First-principles data

Task: estimate the r2SCAN+rVV10 result for the reaction PH3(g) → PH2* + H* (dissociative adsorption; PH2 goes to the Si atom and H to the Ge atom) at the two atoms of one dimer (bare Si and bare Ge) on clean silicon (001) surface with a 2×1 reconstruction (2.36 nm² simulation cell).
Answer: d(P–Si) at the TS (bond formed) 2.28 Å, d(H–Ge) at the TS (bond formed) 1.96 Å, TS bond length of the P–H bond that is cleaved 1.63 Å and lower limit of the transition-state imaginary frequency 907 1/cm

Q: What does r2SCAN+rVV10 give for the reaction PH3(g) + H* → PH2* + H2(g) (exchange with a surface group; the two bonds swap partners) at a surface Si atom on H-covered Si(001)-2×1 (2.36 nm² cell)?
A: The d(P–Si) at the TS (bond formed) is 2.37 Å, the TS distance between the two H atoms that become bonded is 1.24 Å, the TS bond length of the P–H bond that is cleaved is 1.55 Å, the TS bond length of the Si–H bond that is cleaved is 1.78 Å and the lower limit of the transition-state imaginary frequency is 1390 1/cm.

Task: estimate the r2SCAN+rVV10 result for the reaction PH3(g) → PH2* + H* (dissociative adsorption; PH2 goes to the Si atom and H to the C atom) at two bonded surface atoms (bare Si and bare C) on 4H-SiC(11-20) that is otherwise covered with H (1.07 nm² simulation cell).
Answer: d(P–Si) at the TS (bond formed) 2.33 Å, d(H–C) at the TS (bond formed) 1.85 Å, TS bond length of the P–H bond that is cleaved 1.55 Å and lower limit of the transition-state imaginary frequency 999 1/cm

Task: estimate the r2SCAN+rVV10 result for the reaction PH3(g) → PH2* + H* (dissociative adsorption) at the two atoms of one dimer (bare Si and bare Si) on clean Si0.25Ge0.75(001)-2×1 (2.51 nm² cell) (remark: one random arrangement of the alloy).
Answer: d(P–Si) at the TS (bond formed) 2.28 Å, d(H–Si) at the TS (bond formed) 2.05 Å, TS bond length of the P–H bond that is cleaved 1.57 Å and lower limit of the transition-state imaginary frequency 893 1/cm